Computed values

PET-OMAD-S (machine-learned potential) gives orthorhombic Na4TiP2O9 [No. 67] (uniaxial strain ε = +1% along [001]) an elastic strain energy of 0.295 meV/atom and a stress along the uniaxial loading direction (positive for tension) of 0.747 GPa.
PBE+U gives trigonal AgCdFeF6 [No. 150] a highest spin magnetic moment among all atomic sites of 4.430 μ_B.
revPBE gives orthorhombic CuBiTeSe [No. 26] a mean atomic volume of 31.1 Å³/atom.
DFT (PBE) gives monoclinic MnFe2CoNi8 [No. 12] (uniaxial strain ε = -1% along [100]) a mean atomic volume of 11.1 Å³/atom.
DFT (PBE) gives h-BN [No. 194] (strained +2.25% in shear between [11-20] and [1-100]) a calculated bandgap energy of 3.49 eV. In experiments on unstrained BN (hexagonal, P63/mmc), the band gap is 6.4 eV (approximate).
PET-OMAD-S (machine-learned potential) predicts that hexagonal HfTiN2 [No. 187] has a c44 of 120.5 GPa, a Voigt-Reuss-Hill Poisson ratio ν_VRH of 0.245, a longitudinal sound velocity vl (polycrystalline) of 6.577 km/s, a shear sound speed (polycrystalline) of 3.821 km/s and a ΘD (elastic) of 579.3 K.
DFT (r2SCAN) predicts that monoclinic Ta2Nb2V3N7 [No. 12] (-1.2% biaxial strain parallel to (001)) has an a-axis lattice constant of 13.06 Å, a lattice parameter b of 3.002 Å, a cell length c of 7.611 Å, a density of 9.584 g/cm^3, a mean nearest-neighbor separation of 2.051 Å and a shortest center-to-vertex distance in the N coordination polyhedron of 1.977 Å.
DFT-LDA gives CuFe7C2 [P4/mmm] (-1.5% biaxial strain in the (001) plane) an ε⊥ (normal to the (001) plane) of 0.925 %.
DFT (PBE) predicts that hexagonal CdS [No. 186] (pressure: 1.5 GPa) has a calculated smallest valence-to-conduction band gap at the same k-point of 1.112 eV. When CdS (cubic, F-43m) at ambient pressure is measured, the band gap is 2.5 eV (298 K).
DFT-LDA gives BiAsSTe2 [R3m] a lowest Γ-point phonon frequency excluding acoustic modes (imaginary reported as negative) of 46.07 cm^-1.
rev-vdW-DF2 gives hexagonal W3MoTe8 [No. 187] (+2.4% [11-20] uniaxial strain, lateral dimensions fixed) a hole effective mass (harmonic mean over directions) of 1.305 m0, an elastic strain energy of 5.479 meV/atom and a stress along the uniaxial loading direction (positive for tension) of 2.847 GPa.
GFN1-xTB (tight binding) predicts that Al4As3Sb [Pmm2] (-0.8% biaxial strain in the (100) plane) (remark: without LO-TO splitting) has a highest-frequency Γ mode without LO–TO splitting of 365 cm^-1.
DFT (PBE) predicts that trigonal Fe3CoPt2 [No. 156] has a calculated bandgap energy of 0.00 eV.
PET-OMat-S (machine-learned potential) gives cubic NaBaZrBiO6 [No. 216] (+1% biaxial strain parallel to (001)) a mean atomic volume of 15.2 Å³/atom.
DFT-LDA gives tetragonal K3TaO8 [No. 121] an effective mass of electrons of 1.47 m0.
optB88-vdW predicts that trigonal HfSiC2 [No. 156] has a hole effective mass (harmonic mean over directions) of 0.823 m0.